Simulation summary

Formula & Symmetry & Method & Remark & Directionally averaged hole effective mass (harmonic mean) [m0] \\
\hline
BaSe2S & P-421m & DFT-PBEsol & doubtful: two programs disagree under PBEsol & 0.745 \\
rhombohedral MnC₂O₆ & R-3, no. 148 & PBEsol+SOC & doubtful & 1.737 \\